Calculated properties

Q: What does PBEsol give for K2CaCdBi2 [P-4m2] (remark: doubtful: the gap is so narrow that the bands may be inverted)?
A: The orientationally averaged effective hole mass (harmonic average) is 0.107 m0.

Q: What does SCAN+rVV10 give for LaH2Br [R-3m]?
A: The orientationally averaged effective hole mass (harmonic average) is 0.558 m0.